| Crystal | System | Functional | Theoretical Γ-point energy gap E_g in a supercell with 122 sheet atoms [eV] |
|---|---|---|---|
| one Ar atom on free-standing monolayer h-BN with a 16-atom hole (four rings, fused as in pyrene) whose 10 rim atoms each carry one H | the relaxed defect's two sides differ, and one is called the upper, in its physisorption well on the way in from above | r2SCAN+rVV10 | 5.05 |